MoIr, (110) film, about 10 Å thick ({100} on the underlying cubic axes), with Co for the outermost Ir by HSEsol (remark: doubtful) -> net moment 0.27 μB per atom
RhPd8 (space group I4/mmm), (110) surface, 11.6 Å film by r2SCAN+SOC -> density of states within about 0.2 eV of the Fermi level 2.031 states/eV per atom